Simulation summary

According to HSE06, CsRbCuAs in P2$_{1}$/m has a computed lowest direct bandgap of 1.66 eV and a bandgap calculated with spin–orbit coupling (SOC) of 1.55 eV. According to r2SCAN, Pu$_{2}$Ni$_{2}$Sn in P4/mbm has a mean Bader effective charge Q$_{B}$ of Pu of 1.11 e, a mean Bader effective charge Q$_{B}$ of Ni of -0.82 e and a mean Bader effective charge Q$_{B}$ of Sn of -0.57 e.